DFT results

NaBiTeS (P4/nmm) by HSE06 -> theoretical least direct gap 1.14 eV, theoretical band gap with spin-orbit coupling 0.27 eV